When ZrSi in F-43m is calculated with DFT-PBEsol, the heat of formation is 0.48 eV per atom. Measurements on ZrSi (phase not stated) find a formation enthalpy of -35.4 kcal/mol (298 K).
When SnSi11 in P3m1 is calculated with DFT-PBEsol, the heat of formation is 0.06 eV per atom.
When ordered Sn0.0625Ge0.0625Si0.875 in P-42m is calculated with PET-MAD-S 1.6 (machine-learned potential), the heat of formation is 0.04 eV per atom.
We ran DFT (LDA) on Ba2SnTiO6 in Fm-3m (remark: doubtful: it includes the strain energy of another functional's geometry) and found that its heat of formation is -3.03 eV per atom.